PBEsol on rescaled r2SCAN geometries run on cobalt disilicide (CoSi2) (Fm-3m), free-standing wire, 1.94 nm across and running along [110],, Co30Si59 per period, 89 atoms in total (remark: this method missed its lab check on elements' work functions) finished: work function = 4.71 eV
rev-vdW-DF2 run on bare molybdenum (110) substrate, band of the rock of CH3 bonded to C (mixed with the wag of CH2 bonded to C and Zn; the 2nd highest in wavenumber of 5 such; one mode per cell) at the reacting site after the step ZnEt2 → ZnEt* + Et*, 1.1 nm² surface cell (remark: not checked against measurements; the product may have lower forms) finished: IR band intensity per simulation cell (electric field along the surface normal) = 29 km/mol
a mean-field microkinetic model on optB88-vdW//rev-vdW-DF2 (worse than guessing on published processes) run on Ru(PF3)5/N2O thermal ALD process for Ru on Ru(0001), doses: 10 Pa for 2 s then 100 Pa for 10 s, with 5 s purges (remark: this model missed its lab check; self-limited growth) finished: net growth per cycle (GPC) of Ru at 300 °C = 0.47 atoms/nm², net growth per cycle (GPC) of Ru at 400 °C = 1.2 atoms/nm²
r²SCAN run on amorphous In-Ga-Zn oxide (In:Ga:Zn = 2:1:3), Ga atom (bonded to 4 O; 3.75 Å from the defect) at an O vacancy holding one H (charge -1; as H on metal; the missing O was bonded to 2 In and 2 Zn; nearest metals In at 1.4 Å, In at 2.3 Å, Zn at 2.4 Å, Zn at 3.1 Å and Zn at 3.1 Å) (remark: not checked against measurements; a learned potential made the glass; it may ionize in a larger cell; metals trap two of the electrons, and in HSE06 such forms are almost never as stable as charge +1; without the cell's charged background, about 0.2 eV higher per unit of positive charge; with the core hole its sign may differ) finished: initial-state Ga 1s core-level binding energy shift relative to the Ga average in the defect-free film = -0.25 eV, ΔEB(Ga 1s, initial state) with respect to the same site in the defect-free cell = -0.14 eV
CCSD(T)//ωB97X-D3(BJ) run on gas-phase dissociative ionization e⁻ + Ta(OMe)3 → Ta(OMe)2⁺ + OCH3 + 2 e⁻ (remark: not checked against measurements; a ground state's spin is unsure) finished: 0 K thermochemical limit for the reaction = 11.53 eV
HSE06 on r2SCAN geometries run on a-InZnO (In:Zn = 1:3), O atom (bonded to 1 In and 3 Zn; 3.05 Å from the defect) at interstitial H (charge -1; as a hydroxyl; nearest metals Zn at 2.3 Å, Zn at 2.5 Å, Zn at 2.7 Å, In at 2.7 Å and In at 2.7 Å) (remark: such values missed their lab check; a learned potential made the glass; it may ionize in a larger cell; metals trap two of the electrons, and in HSE06 such forms are almost never as stable as charge +1) finished: oxygen-17 quadrupolar coupling C_Q = 2.27 MHz
PBEsol on r2SCAN geometries run on zirconium diboride (ZrB2) (P6/mmm), silicon interstitial (remark: not checked against measurements; may not be converged with the cell's size; it pushes an atom of B off its site) finished: solution energy of Si relative to bulk Si = 7.29 eV
transition-state theory with Eckart tunneling on r2SCAN-D4//ωB97X-D3(BJ) run on protonolysis reaction Ti(CH3O)3Cl(g) + CH3OH(g) → Ti(CH3O)4(g) + HCl(g) (remark: the same calculation in ωB97M-V missed its lab check on rates) finished: log10 of the high-pressure-limit rate constant (cm³ molecule⁻¹ s⁻¹) at 100 °C = -14.9, log10 of the high-pressure-limit rate constant (cm³ molecule⁻¹ s⁻¹) at 200 °C = -14.4, log10 of the high-pressure-limit rate constant (cm³ molecule⁻¹ s⁻¹) at 300 °C = -14.3, log10 of the high-pressure-limit rate constant (cm³ molecule⁻¹ s⁻¹) at 400 °C = -14.3